## Hg2ZnSe3 in Cc
HSE06 results
computed electronic band gap: 0.57 eV

## orthorhombic Cd₃TeS₂ in Fdd2
r2SCAN+rVV10 results
density ρ: 5.25 g/cm^3
decomposition energy ΔE_d (compound minus competing phases): 23 meV atom⁻¹
cohesive energy (E_coh): 2.78 eV atom⁻¹

## orthorhombic Sc₃O₄Br in Pmmn
r2SCAN results
cell volume per atom: 15.4 Å3/atom

## monoclinic HgSnSbP in Cc
r2SCAN+rVV10 results
elastic shear modulus: 25 GPa
E-modulus: 64 GPa